First-principles data

Ba2MgBr6 (space group No. 164)
functional: HSE06@PBE
calculated min. direct gap: 4.393 eV